Calculated properties

Within HISS+SOC, Ni2Nb4S8Te3Se in P1 (remark: doubtful: it includes the strain energy of another functional's geometry) is found to have an alloy formation enthalpy from the C2/m parent compounds NiNb2S4Se2 and NiNb2S4Te2 of -1.083 meV/atom.